Simulation summary

formula; case; method; remark; Pd 3d5/2 core-level binding energy relative to E_F (calibrated against one experimental peak) [eV]; palladium 3d5/2 core-electron binding energy shift (ΔCEBE) from the same level in the substrate [eV]
pristine palladium (111) substrate; "surface Pd atom (bonded to 9 Pd, and to W of the adsorbate; 0.1 Å above the adsorbate-free surface's top heavy atom; one of 3 alike) beside the adsorbed product of the step WF6 → WF5* + F*, adsorption density 0.95 nm⁻²"; PBEsol ΔSCF on r2SCAN+rVV10 geometries; "its lab check passed, but had no case like this; the product may have lower forms"; 335.32; 0.23